Simulation summary

According to PBEsol, the band of the Si-O stretch of O bonded to Hf and Si (mixed with the O-C stretch of CH3 bonded to O; one mode per cell) at the reacting site after the step O-H* + Hf(OMe)4 → O-Hf(OMe)3* + MeOH on α-cristobalite SiO2(101) with 4.9 single silanols per nm² (1.6 nm² cell) (remark: the product may have lower forms) has a bond length averaged over the stretching bonds of 1.614 Å.